Calculated properties

Within r2SCAN meta-GGA, Li2BeSiO4 (Pc) is found to have a magnetic moment of 0.0 μ_B/atom.
B3 AlP was studied in HSE06 hybrid DFT, where its magnetic moment equals 0.0 μ_B/atom.
Within r2SCAN+rVV10, Ba3P4 (No. 43) is found to have a magnetic moment of 0.0 μ_B/atom.
WMn2FeCo4 (No. 123) was studied in r2SCAN meta-GGA, where its magnetic moment equals 2.0 μ_B/atom.
Within r2SCAN+rVV10, LiRuF6 (No. 148) is found to have a magnetic moment of 0.0 μ_B/atom.
VO (No. 156) was studied in r2SCAN+U+rVV10, where its magnetic moment equals 0.0 μ_B/atom.
Within r2SCAN+rVV10, RbSbTe2 (No. 166) is found to have a magnetic moment of 0.0 μ_B/atom.
Within r2SCANh, orthorhombic perovskite AgNbO3 (No. 57) is found to have a magnetic moment of 0.0 μ_B/atom.
Within GGA-PBE, ScNbRh2 (No. 225) is found to have a magnetic moment of 0.0 μ_B/atom.
TaMo3Be8 (No. 156) was studied in r2SCAN meta-GGA, where its magnetic moment equals 0.0 μ_B/atom.
Within r2SCAN meta-GGA, BaTh2S5 (No. 140) is found to have a magnetic moment of 0.0 μ_B/atom.
Within r2SCAN meta-GGA, VFe2B2 (No. 59) (remark: the magnetic order is undecided) is found to have a magnetic moment of 1.0 μ_B/atom.
Ba2InRuO6 (No. 225) was studied in r2SCAN meta-GGA, where its magnetic moment equals 0.0 μ_B/atom.
Within r2SCAN+rVV10, K2HgSe2 (No. 139) is found to have a magnetic moment of 0.0 μ_B/atom.
Within r2SCAN meta-GGA, KVMoO6 (No. 62) is found to have a magnetic moment of 0.0 μ_B/atom.
Within r2SCAN meta-GGA, LiMnSiO4 (No. 74) is found to have a magnetic moment of 0.0 μ_B/atom.
CsAu4Sb2 (No. 65) was studied in r2SCAN+rVV10, where its magnetic moment equals 0.0 μ_B/atom.
Within r2SCAN meta-GGA, ScAlSe3 (C2/m) is found to have a magnetic moment of 0.0 μ_B/atom.
Within r2SCAN+U, CoMoCl5 (Cmcm) is found to have a magnetic moment of 0.0 μ_B/atom.
Within r2SCAN meta-GGA, Sr2CaTeO6 (P21/c) is found to have a magnetic moment of 0.0 μ_B/atom.
Within r2SCAN meta-GGA, MgNi11 (P4/mmm) is found to have a magnetic moment of 0.6 μ_B/atom.
layered antiperovskite Li7O2Br3 (No. 139) was studied in r2SCAN meta-GGA, where its magnetic moment equals 0.0 μ_B/atom.
Within r2SCAN+rVV10, Cs2RbAu3As2 (No. 166) is found to have a magnetic moment of 0.0 μ_B/atom.
CrRuP (No. 189) was studied in GGA-PBE, where its magnetic moment equals 0.3 μ_B/atom.
Within PBE0, Hf3O4F4 (No. 65) is found to have a magnetic moment of 0.0 μ_B/atom.
Within r2SCAN+rVV10, Cs3YBr6 (No. 14) is found to have a magnetic moment of 0.0 μ_B/atom.
Within GGA-PBE, pyrochlore FeF3 is found to have a magnetic moment of 0.0 μ_B/atom.
Tl2PbMo3Se4 (No. 11) was studied in r2SCAN meta-GGA, where its magnetic moment equals 0.0 μ_B/atom.
Within HSE06 hybrid DFT, CsLi2NbSe4 (No. 111) is found to have a magnetic moment of 0.0 μ_B/atom.
Within r2SCAN meta-GGA, Cu3Mo4Te8Br3 (R3) is found to have a magnetic moment of 0.0 μ_B/atom.
Within r2SCAN meta-GGA, Fr2TlBr5 (No. 123) is found to have a magnetic moment of 0.0 μ_B/atom.
Within r2SCAN+rVV10, Sc3CNF2 (No. 10) is found to have a magnetic moment of 0.0 μ_B/atom.